With RPBE//rev-vdW-DF2, we obtain for the reaction CpH* → (Cp)* + H* on Ru(0001) a forward activation barrier from the adsorbed reactant of 0.34 eV and an Ea,app (from the gas-phase reactant) of -0.53 eV.
Calculations on the reaction Mo(Cp)* → Mo(cyclo[CCHCHCHCH])* + H* on Mo(110) with RPBE//rev-vdW-DF2 (remark: the barrier may be too low, as DFT didn't follow the whole path) yield a forward activation barrier from the adsorbed reactant of 0.72 eV.